Calculated properties

According to r2SCAN+U, Zn2NiMn3O8 in No. 12 has a formation enthalpy of -1.83 eV per atom.
At the r2SCAN+U level, Y3Cu2CmO8 in P4mm shows a formation enthalpy of -2.97 eV per atom.